First-principles data

With transition-state theory on rev-vdW-DF2//r²SCAN+rVV10, we obtain for the reaction [C2H3O2]* + MoF6 → F* + [C2H3O2]MoF5* at a full inhibitor layer of acetic acid (bound by AcOH → C2H3O2* + ½ H2; 7.4 per nm²), less one molecule per cell, on bare W(110) surface (in-plane cell area 1.48 nm², pressure of the gas 10 Pa) (remark: not checked against measurements; each molecule is taken to wait as the bound ion; from a constrained structure, not a true saddle; its electronic state is in doubt; the adsorbed precursor is ionized, so this holds only at about one per cell; with estimated vibrations) a log10(k/s⁻¹) from the adsorbed state at 400 °C of -11.9. With rev-vdW-DF2, we obtain for the reaction Al(N(CH3)2)3Br* → Al(N(CH3)2)2Br* + N(CH3)2* on Al-terminated γ-TiAl(110) a length of the breaking Al-N bond in the transition state of 2.90 angstrom, a ν_imag of the transition state (magnitude, slab frozen) of 71 1/cm, a net charge on the adsorbate at the saddle point (Bader partitioning) of -1.60 e and a ZPVE correction to the forward barrier height of -0.07 eV. With ωB97X-D3(BJ), we obtain for the gas-phase ligand exchange SiBr4 + Al(CH3)2Cl → SiBr3Cl + Al(CH3)2Br a Δ_rS(298 K, 1 bar) of 12.0 J/(mol K) and a ΔZPVE from reactants to products of 0.6 kJ mol⁻¹. Calculations on the reaction chain-C6* → 2 CCC* on Si-terminated Mo3Si(110) (chain-C6: a chain of bare carbon atoms) with harmonic transition-state theory on rev-vdW-DF2 (remark: this method missed its lab check on barriers; a much lower path may exist) yield a log₁₀ of the forward rate constant k_f (s⁻¹) at 200 °C of -8.5, a log₁₀ of the forward rate constant k_f (s⁻¹) at 300 °C of -4.5, a log₁₀ of the forward rate constant k_f (s⁻¹) at 400 °C of -1.7 and a lg(k_rev/s⁻¹) at 300 °C, site-normalised, unit coverages of 2.1. With HSE06 on r²SCAN geometries, we obtain for a Ga atom (bonded to 4 O; 3.57 Å from the defect) at an O vacancy holding one H (charge -1; as H on metal; the missing O was bonded to 2 In and 2 Zn; nearest metals Zn at 2.0 Å, Zn at 2.1 Å, In at 2.1 Å, In at 2.3 Å and In at 3.7 Å) in amorphous In-Ga-Zn oxide (In:Ga:Zn = 5:1:6) (remark: such values missed their lab check; a learned potential made the glass; metals trap two of the electrons, and in HSE06 such forms are almost never as stable as charge +1; includes a lasting rearrangement of the glass) a ⁷¹Ga quadrupolar coupling constant C_Q of 29.3 MHz. Calculations on the reaction Ir(EtCp)(chd)(g) + 26 H2O(g) → Ir(s) + 13 CO2(g) + 69/2 H2(g) (chd: 1,3-cyclohexadiene) with rev-vdW-DF2 (remark: this method missed its lab check, putting depositions too far uphill) yield a ΔE_el for the reaction of 11.59 eV, a free energy change of the reaction at 200 °C, 1 bar of each gas of -5.03 eV, a free energy change of the reaction at 300 °C, 1 bar of each gas of -7.22 eV and a free energy change of the reaction at 400 °C, 1 bar of each gas of -9.50 eV. Calculations on a Zn atom (bonded to 4 O; 2.49 Å from the defect) at an O vacancy (charge +2; the missing O was bonded to 2 Ga and 1 Zn; nearest metals Ga at 1.6 Å, Zn at 1.9 Å, Zn at 2.5 Å, Ga at 2.8 Å and Zn at 3.1 Å) in amorphous InGaZnO4 with r²SCAN (remark: not checked against measurements; a learned potential made the glass; includes a lasting rearrangement of the glass; without the cell's charged background, about 0.2 eV higher per unit of positive charge; with the core hole its sign may differ) yield an initial-state Zn 1s core-level shift (CLS) from the mean Zn binding energy in the defect-free film of 0.03 eV and a Zn 1s BE shift (initial state only, same atom, defective minus pristine) of 0.54 eV. Calculations on a free-standing (001) film of 4 cation layers cut from antipolar orthorhombic (Pbca) HfO2 (indexed on a 10.0 × 5.2 × 5.0 Å cell, bare) with r²SCAN+rVV10 (remark: not checked against measurements; rough) yield a singlet-to-triplet excitation energy of 4.8 eV. Calculations on the etch step (*Si)2(*SiCl)Si• + SF6(g) → (*Si)2(*SiCl)SiF + SF5(g) (the dangling bond taking F from SF6) on Cl-terminated Si(100)-(2×1) (one Cl per dimer atom) (computational cell spanning 1.18 nm² in the surface plane) with rev-vdW-DF2//r²SCAN+rVV10 (remark: r2SCAN+rVV10 missed its lab check on barriers; semilocal DFT tends to lower or remove radicals' barriers) yield a forward barrier from the adsorbed state of 0.10 eV, a barrier height relative to the separated reactants of -0.11 eV, a backward activation energy E_a,b (adsorbed products as reference) of 1.74 eV and an overall activation barrier including desorption (largest uphill energy difference from any state to a later one) of 0.27 eV. With rev-vdW-DF2, we obtain for the surface reaction SiH4* + Cl* ⟶ SiH3* + HCl* on the Si/Ti-terminated Ti5Si3(0001) slab (remark: the program warned about an electronic state) a length of the breaking Si-H bond in the transition state of 2.05 angstrom, a d(H–Cl) at the transition state for the incipient bond of 1.38 angstrom, a ν_imag of the transition state (magnitude, slab frozen) of 557 1/cm, a net charge on the adsorbate at the saddle point (Bader partitioning) of -0.96 e and a ZPVE correction to the forward barrier height of -0.09 eV. With r²SCAN+rVV10//rev-vdW-DF2, we obtain for CHCHCHCHCH* → CHCHCHCCH* + H* on the Ni/Si-terminated NiSi(010) surface (lattice parameters b < a < c) (remark: the same calculation in rev-vdW-DF2 missed its lab check; the surface itself rearranges) an activation energy from the adsorbed reactant of 1.26 eV. With DD-RSH-CAM, we obtain for a Sb-on-In substitution in ordered In0.75Al0.25As in P-43m (alloy with ordered site occupancies) a full width at half maximum of the emission band at 300 K for hole capture at charge +1 of 0.25 eV. With rev-vdW-DF2//r²SCAN+rVV10, we obtain for the reaction O-[C6H11]* + HfCl4 → O-HfCl3* + [C6H11]Cl at a full inhibitor layer of 3-hexyne (bound by hexyne + H* → C6H11*; 2.7 per nm²), less one molecule per cell, on non-crystalline TiO2 with 4.1 surface OH groups per square nanometer (cell footprint 1.46 nm²) (remark: not checked against measurements; from a constrained structure, not a true saddle; one patch of a glass that a learned potential made) a TS energy relative to separated reactants of 0.17 eV and an activation energy E_a referenced to the adsorbed state of 2.07 eV. With a collision-limit estimate on ωB97M(2)//PBE0-D3(BJ), we obtain for the gas-phase reaction Ir(iPr-amd)(cod) → Ir(cod) + iPr-amd (cod: 1,5-cyclooctadiene, iPr-amd: N,N'-diisopropylacetamidinato) (remark: not checked against measurements) a log10 of an upper bound on the high-pressure rate constant in s⁻¹ at 200 °C of -33.0, a log10 of an upper bound on the high-pressure rate constant in s⁻¹ at 300 °C of -23.4 and a log10 of an upper bound on the high-pressure rate constant in s⁻¹ at 400 °C of -16.7. Calculations on the reaction [C6H5S]* + HfCl4 → Cl* + [C6H5S]HfCl3 at a full inhibitor layer of benzenethiol (bound by PhSH + NH2* → C6H5S* + NH3; 3.4 per nm²), less one molecule per cell, on NH2/NH-terminated amorphous Si3N4 (4.3 NH2/nm², 4.3 NH/nm²) (in-plane cell area 1.16 nm², pressure of the gas 10 Pa) with transition-state theory on rev-vdW-DF2//r²SCAN+rVV10 (remark: not checked against measurements; an unconfirmed saddle; its edge-sharing tetrahedra may be unusually reactive; one patch of a glass that a learned potential made; the slab has a lower form; with estimated vibrations) yield a log10(k/s⁻¹) from the adsorbed state at 250 °C of -4.4. With PBEsol on rescaled r²SCAN geometries, we obtain for C at a vacancy trap on the Ni sublattice of Ni3Si in Pm-3m (C–Ni coordination number 5, E_f(V_Ni) included, reference states: diamond and elemental Ni) (remark: not checked against measurements) a solution energy without ZPE correction of 2.62 eV.